{"compound": "intermediate of the gas-phase oxidative addition Rh(acac) + SiH2Cl2 → Rh(SiH2Cl)(acac)Cl", "system": "triplet, with both the old and the new bonds, off the path; acac: acetylacetonate", "method": "r2SCAN-D4//ωB97X-D3(BJ)", "remark": "not checked against measurements; a ground state's spin is unsure", "enthalpy relative to the separated reactants at 298 K [kJ/mol]": -160.1}
{"compound": "bare tungsten(110)", "system": "full inhibitor layer of N,N-dimethylaniline (bound by PhNMe2 → C8H10N* + ½ H2), 1.48 nm² periodic slab, molecular surface concentration 2.0 nm⁻²", "method": "optB88-vdW//r2SCAN+rVV10", "remark": "r2SCAN+rVV10 missed its lab check on layers' densities and losses", "mean ΔE_rxn per molecule [eV]": -2.39, "re-adsorption reaction energy of the least strongly bound molecule [eV]": -1.96}
{"compound": "hydrogen-terminated Si(001)-2×1 surface", "system": "reaction Si3H8(g) + H* → SiH3* + Si2H6(g) (exchange with a surface group; the molecule's Si atom gives one of its own H atoms to the leaving group, and takes the surface's) at a surface Si atom, 2.36 nm² surface cell", "method": "rev-vdW-DF2//r2SCAN+rVV10", "remark": "not checked against measurements", "pre-reaction adsorption energy, negative when bound [eV]": -0.45, "reaction energy from separated reactants to separated products [eV]": -0.26, "reaction energy excluding product desorption (separated reactants to adsorbed products) [eV]": -0.53, "ΔE_des of the gaseous product [eV]": 0.27}
{"compound": "SiO2 on Si(001) under 1.5% biaxial tension", "system": "Si dangling bond (backed by three Si, a model of the Pb1 centre) (charge 0; spin moment 1 μB; 1.1 Å into the Si from the interface; nearest its centre are Si at 0.0 Å, Si at 2.3 Å and Si at 2.3 Å) in a stack", "method": "PBEsol on HSE06 geometries", "remark": "atoms' shifts narrowly missed their lab check; one small model of the interface", "initial-state Si 2p binding energy shift due to the defect, for a single atom 3.6 Å from the defect centre [eV]": 0.03, "initial-state O 1s binding energy shift due to the defect, for a single atom 3.6 Å from the defect centre [eV]": 0.02, "initial-state Si 2p binding energy shift due to the defect, for a single atom 3.8 Å from the defect centre [eV]": 0.00, "defect-induced Si 2p core-level binding energy shift (initial-state approximation, mean of 2 atoms at 3.9 Å from the defect centre) [eV]": 0.01, "defect-induced Si 2p core-level binding energy shift (initial-state approximation, mean of 2 atoms at 4.0 Å from the defect centre) [eV]": -0.01, "initial-state O 1s binding energy shift due to the defect, for a single atom 4.0 Å from the defect centre [eV]": -0.01}
{"compound": "a-In–Ga–Zn–O with cation ratio In:Ga:Zn = 1:4:1", "system": "Zn atom (bonded to 4 O; 2.73 Å from the defect) at an O vacancy holding one H (charge +1; as H on metal; the missing O was bonded to 3 Ga; nearest metals Ga at 1.8 Å, Ga at 2.3 Å, Ga at 2.8 Å, Ga at 3.0 Å and Ga at 3.1 Å)", "method": "r2SCAN meta-GGA", "remark": "not checked against measurements; a learned potential made the glass; without the cell's charged background, about 0.2 eV higher per unit of positive charge; with the core hole its sign may differ", "initial-state chemical shift of the Zn 1s binding energy from its mean in the defect-free film [eV]": 0.29, "Zn 1s BE shift (initial state only, same atom, defective minus pristine) [eV]": 0.07}
{"compound": "low-density amorphous InGaZnO4 (5.53 g/cm³)", "system": "O atom (bonded to 2 In and 3 Zn; to 1 In and 3 Zn without the defect; 3.14 Å from the defect) at interstitial H (charge -1; as H on metal; nearest metals Zn at 1.6 Å, Ga at 2.0 Å, Zn at 3.0 Å, Zn at 3.1 Å and In at 3.2 Å)", "method": "r2SCAN meta-GGA", "remark": "such values missed their lab check; a learned potential made the glass; usually not the lowest form at this charge", "¹⁷O NMR quadrupolar coupling parameter C_Q [MHz]": 3.51, "η (EFG)": 0.18}
{"compound": "the reaction NH2* → NH* + H* on Pt(111)", "method": "RPBE//rev-vdW-DF2", "remark": "not checked against measurements", "energy of reaction with all species adsorbed separately [eV]": 0.03}
{"compound": "the gas-phase dissociative ionization e⁻ + HfHCl2 → HfCl2 + H⁺ + 2 e⁻", "method": "r2SCAN-D4//ωB97X-D3(BJ)", "remark": "not checked against measurements", "thermochemical threshold at 0 K [eV]": 16.76}
{"compound": "interstitial C at the Σ11 (113)[1-10] symmetric tilt grain boundary in L12 Al3Sc", "system": "one segregated atom for every 1.11 nm² of boundary", "method": "r2SCAN meta-GGA", "remark": "not checked against measurements", "ground-state-site segregation energy from an interstitial site in bulk Al3Sc (negative if energetically favourable) [eV]": -0.43}
{"compound": "reaction Ti(N(CH3)2)2(Cp)* → Ti(N(CH3)2)2* + (Cp)* on N/Ti-terminated TiN(100)", "method": "optB88-vdW//rev-vdW-DF2", "remark": "the same calculation in rev-vdW-DF2 missed its lab check; DFT didn't follow the whole path", "activation energy from the adsorbed reactant [eV]": 1.11}
{"compound": "fluorinated anatase TiO2(001), with 4.7 terminal F per nm²", "system": "etch step HF(g) → F (on 1 Ti) + H (on 1 O) (HF splitting its H-F bond, starting over Ti and O), 1.28 nm² surface cell", "method": "r2SCAN+rVV10", "ZPE correction to the activation energy from the adsorbed state [eV]": -0.07, "ZPE correction to the transition-state energy (vs. separated reactants) [eV]": 0.00, "ZPVE correction to the adsorption energy before reaction [eV]": 0.06, "zero-point energy correction to the reaction energy, from separated reactants to product [eV]": 0.08}
{"compound": "aqueous [Hg(C3H3O4)(OH)(H2O)2]", "system": "distorted seesaw, singlet, ligand bound by 1 carboxyl O, protonated at carboxyl O; ligand, in any protonation state: malonate", "method": "B3LYP-D4/C-PCM with no outer waters", "distance from the most positive H to its bonded O atom [Å]": 0.977, "zero point energy EZP [kJ/mol]": 328.3, "Hg coordination number": 4}